| Compound | Case | Theory | Remark | Segregation energy relative to a substitutional site in bulk Mo (negative = favorable segregation) [eV] |
|---|---|---|---|---|
| Au at the Σ7 symmetric tilt grain boundary of bcc Mo with boundary plane (321) and tilt axis [1̄11] | substituting on the most open Mo site, one solute atom per 0.93 nm² | DFT (r2SCAN) | this method missed its lab check | -0.90 |